Simulation summary

Within PBEsol, Pb4TeS3 (Pm-3m) (remark: doubtful: the cell and its end members may not have kept one structure) is found to have an energy of mixing ΔE_mix (reference states: PbS and PbTe, both in space group Fm-3m) of 72.56 meV atom⁻¹.
ordered PbTe0.75S0.25 (Pm-3m) was studied in LDA (remark: doubtful: it includes the strain energy of another functional's geometry), where its energy of mixing ΔE_mix (reference states: PbS and PbTe, both in space group Fm-3m) equals 61.29 meV atom⁻¹.
Within PW91, ordered PbTe0.5S0.5 (P4/mmm) (remark: doubtful: it includes the strain energy of another functional's geometry) is found to have an energy of mixing ΔE_mix (reference states: PbS and PbTe, both in space group Fm-3m) of 83.54 meV atom⁻¹.